Computed values

We ran PBEsol on a (001) superlattice composed of the perovskites SrTiO3 and BaTiO3 (1 and 3 cation planes in turn, stress-free, space group Cm, pseudocubic axes a ≤ b) (remark: the same calculation in PBEsol on the r2SCAN+rVV10 structure missed its lab check) and found that its ε_∞ along a is 6.06, its ion-clamped dielectric constant along b is 6.06 and its electronic (ion-clamped) permittivity along c is 6.05.
We ran transition-state theory with Eckart tunneling on r2SCAN-D4//ωB97X-D3(BJ) (ωB97X-V for some structures) on the gas-phase silylation MoOCl4 + SiH2Cl2 → MoO(SiHCl2)Cl3 + HCl (remark: not checked against measurements) and found that its log10 k_HPL at 100 °C (k in cm³/molecule/s) is -31.2, its log10 k_HPL at 200 °C (k in cm³/molecule/s) is -27.7, its log10 k_HPL at 300 °C (k in cm³/molecule/s) is -25.3 and its log10 k_HPL at 400 °C (k in cm³/molecule/s) is -23.6.
We ran PBEsol on rescaled r2SCAN geometries on an isolated [001] nanowire with a diameter of 0.57 nm, made of NiSi in Pnma (Ni6Si6 per period, 12 atoms in total) (remark: partly reconstructed from the ideal cut; functionals differ widely on its moments; its moments gain little, and may vanish with more k-points) and found that its density of states at the Fermi level is 1.04 states/(eV atom).
When the tantalum interstitial (Ta_i) in 4H-SiC in P63mc (4H polytype, charge 0, spin 1/2, about C3v symmetry, nucleus: Ta with 6 C at 2.19 to 2.36 Å and 6 Si at 2.25 to 2.48 Å, part of the defect and with the most spin) is calculated with r2SCAN on HSE06 geometries (remark: transition-metal guests' couplings missed their lab check; the orbital term is left out, and may be large; the isotropic part lacks core polarization; in a test radical the isotropic part was over 25% off the all-electron value), the tantalum-181 axial hyperfine constant (A∥ − a)/2 is 26.0 MHz.
When amorphous gallium zinc oxide (Ga:Zn = 5:1 in atomic ratio) with interstitial oxygen (at a site where it rests at charge 0 as a peroxide ion, with O bonded to Ga at 1.90 Å, and O bonded to Ga at 1.92 Å, Ga at 2.01 Å, Fermi level at the conduction band minimum, against ½O2) is calculated with HSE06 (remark: a learned potential made the glass; not checked against measurements, and a related check on crystals missed; one site in one model), the defect formation energy E^f[X^q] for q = 0 is 1.25 eV and the defect formation energy E^f[X^q] for q = -2 is -1.97 eV.
When gold hopping between interstitial positions in β-Si3N4 (path: the lowest for long-range travel along one line, charge -1) is calculated with r2SCAN (remark: not checked against measurements), the lowest eigenvalue of the saddle-point elastic dipole tensor relative to the orientation-averaged ground state (positive for lattice expansion) is -1.7 eV, the ΔP_2 (ΔP_1 ≤ ΔP_2 ≤ ΔP_3), principal values of the saddle-point elastic dipole minus the orientation-averaged ground-state dipole, positive = expansive is 0.1 eV and the largest principal value of the saddle-point elastic dipole tensor relative to the orientationally averaged ground-state dipole tensor (positive for lattice expansion) is 0.1 eV.
We ran r2SCAN on HSE06 geometries on B on Ge's site next to a vacancy of Si in zinc-blende SiGe in F-43m (an ordered alloy, charge 0, spin 1/2, about Cs symmetry, nucleus: Si with 4 Ge at 2.40 to 2.41 Å, 6.08 Å from the atom with the most spin, mean of 2 alike) (remark: the isotropic part lacks core polarization) and found that its ²⁹Si isotropic hyperfine coupling constant is -15.0 MHz and its b(²⁹Si) (A∥ = a + 2b) is -2.61 MHz.
When interstitial Ag in beta-Ga2O3 in C2/m is calculated with r2SCAN with HSE06 band edges (remark: a lower state may be missing; less sure for a partly filled d or f shell; the host's gap may be too narrow), the ε(+/2+) − E_v is 1.21 eV and the E_c − ε(+/2+) is 2.99 eV.
We ran HSE06 on a tantalum dopant on a zirconium site (TaZr) in ordered Hf0.5Zr0.5O2 in Cmmm (remark: spin-orbit coupling matters here, and is left out; less sure for a partly filled d or f shell; the host's gap may be too narrow; this method missed its lab check) and found that its ε(0/+) − E_v is 4.51 eV and its donor ionization energy (0/+) is 0.80 eV.
When an isolated pair of neutral Y and Xe atoms (lowest electronic state found, relative to the separate atoms) is calculated with scalar-relativistic Hartree-Fock (remark: not checked against measurements), the interaction energy at a separation of 0.8 Å is 638.9 eV, the interaction energy at a separation of 0.9 Å is 413.2 eV, the interaction energy at a separation of 1 Å is 280.7 eV, the interaction energy at a separation of 1.1 Å is 196.7 eV, the interaction energy at a separation of 1.2 Å is 139.9 eV and the interaction energy at a separation of 1.3 Å is 100.1 eV.
When the silver interstitial (Ag_i) in monoclinic HfO2 in P21/c (spin state with total moment 1 μB for defect charge +2 and 0 μB for defect charge +1) is calculated with r2SCAN (remark: such energies were too low in their lab check), the classical (Franck-Condon) emission energy for radiative electron capture at charge +2 is 2.30 eV.
We ran PBEsol on CaTiO3 (perovskite, 8 f.u. cell, 1 Sn in place of Ti) (stress-free, space group P1, pseudocubic axes a ≤ b ≤ c) (remark: not checked against measurements; functionals disagree on how polar it is; the cell is polar, so this may be a frozen ferroelectric's response; includes local shifts around the defects) and found that its ionic polarisation using formal charges is 7.3 μC cm⁻².
We ran ωB97M-V/SMD//B3LYP-D4 on NH3 attack on an Al(OH)2(H2O)-OAl(OH)2(H2O) cluster representing Al2O3 with Al–O bond rupture in aqueous medium (3 additional explicit water molecules, 1 M etchant, pathway in which the metal first binds the incoming group) (remark: this method missed its lab check; the metal has fewer neighbors than in many solids, so may react far more easily than its film; the metal may hold too few waters; ωB97M-V's barriers on metals are below measured ones; forms with a further bridge, which can be much lower, were left out) and found that its ΔG‡ at 25 °C (maximum rise in G from the reactants or any prior minimum) is 49.9 kJ/mol and its log10(k_Eyring/s⁻¹) per bond at 25 °C with 1 mol/L etchant is 4.1.
When the gas-phase dissociative ionization e⁻ + SrCl → Sr⁺ + Cl + 2 e⁻ is calculated with B2GP-PLYP-D3(BJ)//ωB97X-D3(BJ) (remark: not checked against measurements), the minimum energy thermochemically required for the reaction at 0 K is 9.92 eV.
We ran r2SCAN+rVV10 on antipolar orthorhombic (Pbca) HfO2 with Al on 12.5% of the cation sites and compensating vacancies on 3.12% of the O sites (stress-free, one quasi-random Hf28Al4O62 cell) (remark: not checked against measurements; a more distorted form of the stress-free polar phase is lower) and found that its relative energy with respect to the ferroelectric Pca2_1 phase is -3.7 meV per formula unit.
We ran HSE06 (relaxed in HSE06) + transition-state theory with r2SCAN prefactors on oxygen vacancy in amorphous mixed In–Ga oxide, metal ratio In:Ga = 1:5 (independent structural model 2 with 180 atoms) (remark: a learned potential made the glass; not checked against measurements) and found that its activation energy E_a for diffusion of the defect with charge +2 between 100 and 400 °C is 1.53 eV and its Arrhenius pre-exponential of the diffusivity as log10(D_0 in cm²/s), q = +2, T = 100–400 °C is -2.1.
We ran r2SCAN+rVV10 on one Ar atom in a-SiBCN containing 8 at.% H (Si28B24N54C8H10 cell) (at rest in the lowest-energy site of one cell, centered 3.13 Å from the nearest atom of the pristine glass, shortest contact Ar–H 3.15 Å) (remark: the glass is a bond-switching model; bonds of the glass change; counted from a lower form of the glass) and found that its Bader charge on Ar is -0.02 e, its greatest distance moved by any atom of the glass is 0.76 Å and its glass strain energy is 0.01 eV.
When the rhenium interstitial (Re_i) in c-Si (charge 0, spin 1/2, about D2 symmetry, nucleus: Si with 4 Si at 2.35 to 2.39 Å and 1 Re at 2.72 Å, 2.72 Å from the atom with the most spin, mean of 2 alike, the higher in isotropic coupling's size of 2 such) is calculated with HSE06 (remark: sensitive to the k-mesh; rough, as it's sensitive to the k-mesh; the isotropic part lacks core polarization), the ²⁹Si isotropic hyperfine coupling constant is 21.7 MHz and the b(²⁹Si) (A∥ = a + 2b) is -0.94 MHz.
We ran CCSD(T)//ωB97X-D3(BJ) on the gas-phase dissociative electron attachment e⁻ + FeCpH → FeCp + H⁻ (remark: not checked against measurements; a ground state's spin is unsure) and found that its minimum energy thermochemically required for the reaction at 0 K is 2.41 eV.
We ran transition-state theory on HSE06-D3(BJ)//r2SCAN+rVV10 on the reaction CH3O3S* + H2 → MeSO3H + H* at a full inhibitor layer of methanesulfonic acid (bound by MeSO3H + OH* → CH3SO3* + H2O; 0.7 per nm²) on methyl-functionalized amorphous SiO2 (model of SiOCH) with 2.8 Si-CH3/nm² and 1.4 OH/nm² (1.45 nm² supercell, gas pressure 10 Pa) (remark: r2SCAN+rVV10 missed its lab check on layers' densities and losses; one patch of a glass that a learned potential made; the slab may have a lower form) and found that its Arrhenius parameter E_a for the rate constant from the adsorbed state at 250 °C is 1.76 eV, its common logarithm of the forward reaction rate coefficient (per second, from the adsorbed state) at 250 °C is -8.1, its lg(k_rev/s⁻¹), T = 250 °C is 2.5, its E_a for desorption of the gaseous product (Arrhenius, 250 °C) is 0.49 eV, its log10 of the first-order rate constant for desorption of the gaseous product in s⁻¹ at 250 °C is 11.5 and its log10 of the reactive sticking coefficient at 250 °C is -19.8.
We ran HSE06 on oxygen vacancy (V_O) close to the interface between amorphous HfO2 and amorphous InGa3Zn2O8 (5.5 Å deep in the a-HfO2 layer measured from interface 2, bonded to 4 Hf) (remark: one site in one model) and found that its M_tot (spin) for charge state +1 is 1 Bohr magnetons, its shortest Hf-Hf distance across the vacancy in charge state +1 is 3.24 Å and its Hirshfeld spin on the main spin-bearing atom, Hf, q = +1 is 0.30 Bohr magnetons.
When the 10 O atoms (those within 4 Å of the defect) at interstitial H (charge -1; as H on metal; nearest metals Zn at 1.7 Å, Zn at 1.7 Å, Ga at 2.6 Å, Zn at 2.7 Å and Ga at 3.0 Å) in a-In–Ga–Zn–O with cation ratio In:Ga:Zn = 1:3:6 is calculated with r2SCAN (remark: not checked against measurements; a learned potential made the glass; usually not the lowest form at this charge; without the cell's charged background, about 0.2 eV higher per unit of positive charge), the initial-state ⟨E_B(defect) − E_B(no defect)⟩ for the O 1s level of the same atoms is -0.14 eV.
When hydrogen hopping between interstitial positions in VSi2 in P6222 (slowest diffusion direction, in the (001) plane, tunneling neglected) is calculated with PBEsol + harmonic transition-state theory on rescaled r2SCAN geometries and vibrations (remark: not checked against measurements), the log₁₀[D(100 °C)/(m² s⁻¹)] is -13.1, the log₁₀[D(400 °C)/(m² s⁻¹)] is -9.8, the log₁₀[D(800 °C)/(m² s⁻¹)] is -8.5, the activation energy for diffusion from the Arrhenius slope at 400 °C is 0.51 eV and the log₁₀[D₀/(m² s⁻¹)] at 400 °C is -6.0.
When an O vacancy holding one H in amorphous In2O3 (8 sampled sites that can trap electrons, Fermi level at the conduction band minimum) is calculated with HSE06 (remark: a learned potential made the glass; not checked against measurements), the proportion of sites with a stable charge of +1 is 100 %.